Compound  Case  Theory  Breaking Ti–F bond length [Å]  Mayer bond order of the scissile titanium–fluorine bond  Breaking B–Br bond length [Å]  Mayer bond order of the scissile boron–bromine bond  Incipient Ti–Br bond distance [Å]  Mayer bond order of the developing titanium–bromine bond
gas-phase ligand-exchange TS for TiF<sub>4</sub> + BBr<sub>3</sub> → TiBrF<sub>3</sub> + BBr<sub>2</sub>F  singlet reaction channel  ωB97X-D3(BJ)  1.84  0.67  1.98  1.06  2.87  0.35